Simulation summary

Within PBEsol, W substituting for As in Ag3AsO4 (P-43n) (1 in 4) is found to have a substitution energy of -2.63 eV.
Within HSE06, O_C (site 4 of 5) in W2Mo2CrC5 (Amm2) (1 of 25 replaced) is found to have a substitution energy of -1.97 eV.
Within r2SCAN+SOC, Ir_As in enargite Cu3AsS4 (1 of 4 replaced) (remark: doubtful: it includes the strain energy of another functional's geometry) is found to have a substitution energy of 0.07 eV.
Within BLYP, C substituting for Ge (site 3 of 3) in SnGe5Te6 (Pm) (1 in 10) (remark: doubtful: it includes the strain energy of another functional's geometry) is found to have a substitution energy of 4.12 eV.
Within MS0, Hg substituting for Zn (next to 4 Ir and 6 Zn) in LaIr4Zn8 (C2/m) (1 in 16) (remark: doubtful: it includes the strain energy of another functional's geometry) is found to have a substitution energy of 0.87 eV.
Ba_Cs (site 2 of 2) in CsFeF4 (P4/nmm) (1 of 4 replaced) was studied in r2SCAN (remark: not the ground state; doubtful: two programs disagree under PBEsol), where its substitution energy equals -3.32 eV.
Within MACE-MPA-0 (machine-learned potential), Cd_Al (next to 6 Al and 6 Rh) in Rh2Al5 (P6_3/mmc) (1 of 20 replaced) is found to have a substitution energy of 1.54 eV.
Within PBEsol, Bi substituting for Zn in Cu2ZnSnS4 (I-4) (1 in 4) is found to have a substitution energy of 2.50 eV.